First-principles data

compound & space group & case & functional & remark & result & lab value \\
\hline
BaPb$_{2}$I$_{6}$ & R$\bar{3}$m, no. 166 & neutral V$_{\mathrm{I}}$ (site 3 of 3), supercell size: 36 atoms & rVV10 & doubtful: the moment doesn't fit the electron count, so bands are partly filled on this k-mesh & net magnetic moment of the simulation cell (spin only) 0.556 μ_B; largest atomic spin magnetic moment 0.038 μ_B & - \\
MgZnO$_{2}$ & P$\bar{4}$m2, no. 115 & neutral Mg$_{\mathrm{Zn}}$, supercell size: 32 atoms & HISS & - & theoretical largest E$_{g}$ near the Fermi energy 4.569 eV; theoretical energy separation between the highest filled and lowest empty states 4.569 eV & Mg0.5Zn0.5O (alloy): band gap 4.5 eV (film, metastable solid solution) \\
Ni2ZrGe2 & I4/mmm & (100) surface, 7.6 Å film & HSE06 & doubtful: it includes the strain energy of another functional's geometry & E$_{surf}$ 2.1 J/m² & - \\
Pb$_{2}$O$_{3}$ & R$\bar{3}$, no. 148 & (11$\bar{2}$0) facet, 5.8 Å thick & PBEsol & - & average nearest-neighbor distance ⟨d$_{NN}$⟩ 2.168 Å; slab thickness between the outermost nuclei 4.803 Å; shortest interatomic contact 2.094 Å & - \\
MgAu$_{2}$ZnAl & P3m1, no. 156 & (11$\bar{2}$0) facet, 8.9 Å thick & PBEsol & doubtful & N(E) within ~0.2 eV of E$_{F}$ 0.286 states/eV per atom & - \\
Sr$_{2}$Pd$_{2}$Al & Fdd2, no. 43 & - & r2SCAN & - & N(E) within ~0.2 eV of E$_{F}$ 0.513 states/eV per atom & - \\
NaCoNi$_{2}$O$_{6}$ & C2/m, no. 12 & N$_{\mathrm{O}}$ (site 1 of 2), 1-in-30 replacement & r2SCAN & - & net magnetic moment of the simulation cell (spin only) 1 μ_B; largest atomic spin magnetic moment 0.493 μ_B & - \\
Ni$_{3}$SnSe$_{4}$ & Amm2, no. 38 & - & r2SCAN & - & mean atomic volume 21 A^3/atom & - \\